triclinic MgAuSe2O6 (P-1, #2), neutral Vac_O (2-fold site), 30-site supercell, all Δμ = 0 relative to the elemental phases / SevenNet-l3i5 (machine-learned potential) / ΔEf: 1.29 eV
tetragonal MnFeCoNi (I-4m2, #119), neutral Fe_Ni, 32-site supercell, all Δμ = 0 relative to the elemental phases / PBEsol (remark: doubtful) / ΔEf: -0.05 eV
orthorhombic RuRh3Al4 (Pmmm, #47), neutral Vac_Rh (site 2 of 2), 32-site supercell, all Δμ = 0 relative to the elemental phases / HSE06 (remark: doubtful: it includes the strain energy of another functional's geometry) / ΔEf: 3.19 eV
hexagonal CaYPt4In2 (P-6m2, #187), neutral Ca_i, 32-site supercell, all Δμ = 0 relative to the elemental phases / HSE06 (remark: doubtful: it includes the strain energy of another functional's geometry) / ΔEf: 0.63 eV